First-principles data

* Si(001)-2×1 with adsorbed H on all spectator sites, band of the Ge-H stretch of GeH2 bonded to two Si (the higher in wavenumber of 2 such; one mode per cell) at the reacting site before the step Cl* + H* → HCl(g) (with one atom from each of two neighbouring top atoms that aren't dimerised (SiH-Cl and GeH-H); each site atom also has an outer H), 2.4 nm² supercell: PBEsol (remark: not checked against measurements; rough, from few k-points) infrared intensity (per cell, summed over both in-plane directions) 22 km/mol
* amorphous SiO2 with a surface OH density of 4.1 nm⁻², band of the Si-O stretch of OH bonded to Si (mixed with the motion of the slab's own bonds; bend of OH bonded to Si; the higher in wavenumber of 2 such; 3 modes per cell) at the reacting site after the step O-H* + O-MoCl4* → (O)2MoCl3* + HCl (earlier: MoCl5 binds at O-H and loses Cl as HCl), 1.5 nm² supercell: rev-vdW-DF2 (remark: not checked against measurements; one small patch, and a learned potential made the glass; the product may have lower forms) infrared intensity (per cell, field normal to the surface) 32 km/mol